r2SCAN predicts that an H atom (of a hydroxyl; nearest O at 0.970 and 2.23 Å; its O has Zn at 1.95 Å (which has 4 O), Zn at 2.03 Å (5 O), In at 2.40 Å (5 O)) at interstitial H (charge -1; as a hydroxyl; nearest metals Zn at 2.5 Å, Zn at 2.5 Å, In at 2.7 Å, Ga at 2.7 Å and Zn at 3.2 Å) in amorphous InGaZnO_x (In/Ga/Zn molar ratio 2/1/3) (remark: such values missed their lab check, which had only other elements; a learned potential made the glass; it may ionize in a larger cell; metals trap two of the electrons, and in HSE06 such forms are almost never as stable as charge +1) has a quadrupolar coupling C_Q(²H) of 0.286 MHz and a quadrupolar asymmetry parameter ηQ of 0.05.
rev-vdW-DF2 gives an ordered monolayer of the thiol C6H6S (R-SH → RS* + ½ H2, R = phenyl) on clean ZrN(100) surface (molecular coverage 3.82 nm⁻², 2 per periodic cell) (remark: not checked against measurements) an energy of reaction per attached molecule starting from the unfunctionalised substrate and the gas (negative if downhill) of -2.21 eV, an areal reaction energy ΔE/A (uncoated surface and gas as reference, ΔE < 0 favorable) of -8.5 eV/nm² and a surface work function prior to functionalisation of 2.73 eV.
r2SCAN gives Si on B's site next to a vacancy of N in h-BN [P63/mmc] (at the measured lattice, charge +2) (remark: such values missed their lab check) an initial-state N 1s BE shift vs. the perfect crystal (avg. of 2 atoms, 2.1 Å from defect center) of 1.82 eV, an initial-state chemical shift of the nitrogen 1s binding energy for one atom 2.5 Å from the centre of the defect, referenced to the perfect lattice of 3.47 eV, an initial-state N 1s BE shift vs. the perfect crystal (avg. of 2 atoms, 2.6 Å from defect center) of 2.43 eV and an initial-state N 1s BE shift vs. the perfect crystal (avg. of 2 atoms, 3.0 Å from defect center) of 2.37 eV.
r²SCAN+rVV10//rev-vdW-DF2 gives N₂O* → N₂* + O* on Ir(111) precovered with 7.8 CO/nm² (slab area 1.03 × 10⁻¹⁴ cm² per cell) (remark: the same calculation in rev-vdW-DF2 missed its lab check on clean surfaces' barriers) a transition-state energy relative to the separately adsorbed products of 2.21 eV, an apparent activation energy relative to the gas-phase reactant of -0.38 eV and a change in transition-state energy from the clean surface, with both energies relative to the gas of 0.31 eV.
r²SCAN+rVV10 on rev-vdW-DF2 geometries predicts that an ordered monolayer of the phosphonic acid C18H39O3P (R-PO(OH)2 → RPO3H* + H*, R = octadecyl, H* on a surface anion) on bare m-ZrO₂(001) surface (molecular coverage 3.73 nm⁻², 1 per periodic cell) (remark: not checked against measurements; the surface may rebuild to a lower form; includes a rearrangement of the surface) has an energy of reaction per attached molecule starting from the unfunctionalised substrate and the gas (negative if downhill) of -5.04 eV.
TASK on r²SCAN geometries predicts that R3m InGaZnO₄ with W substituted for 6.25% of the Ga atoms (7.7×10²⁰ cm⁻³) (layered crystal, Ga and Zn never sharing a layer, neutral dopant supercell, cell not relaxed after doping (undoped r2SCAN lattice), 3m site, no spin-orbit) (remark: the same calculation in HSE06 missed its lab check; another form is close in energy, and other methods may prefer it) has a calculated doping-induced band gap change between the host-like band edges of 0.010 eV.
DD-r²SCAN gives chromium on the titanium site (CrTi) in rutile TiO₂ [P4₂/mnm] (total spin moment of 1 μB in the +1 charge state and 2 μB in the 0 charge state) (remark: a lower electronic state was found; depends on the cell's size; such values missed their lab check) a luminescence band width at 0 K for capture of an electron by the defect with charge +1 of 0.50 eV.
HSE06 on r²SCAN geometries predicts that an O atom (bonded to 1 In, 2 Ga and 1 Zn; 2.44 Å from the defect) at interstitial H (charge -1; as a hydroxyl; nearest metals In at 2.4 Å, Ga at 2.5 Å, Ga at 2.7 Å, In at 2.8 Å and In at 2.8 Å) in amorphous InGaZnO_x (In/Ga/Zn molar ratio 1/4/1) (remark: such values missed their lab check; a learned potential made the glass; metals trap two of the electrons, and in HSE06 such forms are almost never as stable as charge +1; includes a lasting rearrangement of the glass) has a ¹⁷O quadrupole coupling C_Q (eQV_zz/h) of -4.89 MHz.
rev-vdW-DF2 gives the CH₃F–TiSi₂(131) adsorption system (Strukturbericht C54 substrate, Si/Ti termination, Miller indices in the a < b < c setting) (remark: this method missed its lab check on binding energies) a harmonic ΔG_ads at 200 °C, 10 Pa of 0.29 eV, a harmonic ΔG_ads at 300 °C, 10 Pa of 0.51 eV and a harmonic ΔG_ads at 400 °C, 10 Pa of 0.72 eV.
PW6B95-D3(BJ)//ωB97X-D3(BJ) predicts that an intermediate of the gas-phase ligand exchange MoO2I2 + TiCl4 → MoO2ClI + TiCl3I (singlet, with both the old and the new bonds) (remark: not checked against measurements) has a H − H(separated reactants) at 298 K of 21.6 kJ/mol.
RPBE//rev-vdW-DF2 predicts that adsorbed MoO₂F₂ on Mo(110) with preadsorbed O at 10.7 atoms/nm² (slab area 1.12 × 10⁻¹⁴ cm² per cell) (remark: the same calculation in rev-vdW-DF2 missed its lab check on clean surfaces; the layer rearranges into a higher form than its reference, and a lower one may exist; it may split as it lands; the layer has a lower arrangement that the search missed) has a coverage-induced change in adsorption energy from the clean surface (positive if weaker) of 1.73 eV.
LAK on r²SCAN geometries gives an O atom (bonded to 3 Ga; 3.05 Å from the defect) at an O vacancy (charge +2; the missing O was bonded to 3 Ga; nearest metals Ga at 2.4 Å, Ga at 2.5 Å, Ga at 2.7 Å, Ga at 3.1 Å and Ga at 3.7 Å) in glassy Ga₂O₃ (remark: such values missed their lab check; a learned potential made the glass; includes a lasting rearrangement of the glass) a ¹⁷O quadrupole coupling C_Q (eQV_zz/h) of 5.49 MHz.
HSE06 on r²SCAN geometries predicts that an O atom (bonded to 1 In and 2 Ga; 2.89 Å from the defect) at an O vacancy with one H 2.5 Å away (charge -1; as H on metal; the missing O was bonded to 3 In; the metals nearest to the vacant site are In at 1.6 Å, In at 1.9 Å, In at 2.2 Å, Ga at 3.2 Å and In at 3.5 Å) in a-In-Ga-O (cation ratio In:Ga = 1:1) (remark: such values missed their lab check; a learned potential made the glass; metals trap two of the electrons, and in HSE06 such forms are almost never as stable as charge +1) has a ¹⁷O quadrupole coupling C_Q (eQV_zz/h) of 6.10 MHz.
rev-vdW-DF2 predicts that the reaction NH2* + O* → NH* + OH* on Al-terminated NiAl(100) (remark: not checked against measurements) has a reaction energy relative to isolated adsorbed species, without coadsorbate interactions of 0.78 eV.
transition-state theory on RPBE//r²SCAN+rVV10 predicts that the reaction C2H2(g) → C2H2* (addition to dangling bonds; one C atom bonds to each site) at the two atoms of one dimer (bare Ge and bare Ge) on otherwise chlorine-terminated Ge(001) 2x1 surface (slab model with a 2.56 nm² lateral cell) (remark: r2SCAN+rVV10 missed its lab check on barriers) has a log10 r (r in s⁻¹ per free site), from the gas phase at 1 Torr and 400 °C of 2.4, a log10 r (r in s⁻¹ per free site), from the gas phase at 1 Torr and 500 °C of 2.4, a log10 of the surface reaction rate constant in s⁻¹, starting from the adsorbed state, at 300 °C of 10.5 and a log10 of the surface reaction rate constant in s⁻¹, starting from the adsorbed state, at 400 °C of 10.8.
r²SCAN+rVV10 predicts that single Pt atom on suspended pristine single-layer 1H-WSe₂, 4% biaxial tension applied (transition-state structure for through-plane migration across the sheet) (remark: the top is a crossing of two electronic states) has an out-of-plane distance from the centre plane of the sheet of 1.04 Å, a Bader charge of Pt of -0.42 e, a shortest platinum–selenium distance of 2.39 Å, a shortest platinum–tungsten distance of 2.47 Å and an E_def of the sheet of 4.90 eV.